With r²SCAN, we obtain for CsGaH3 (space group R-3m) a volume per atom of 22.9 Å^3/atom.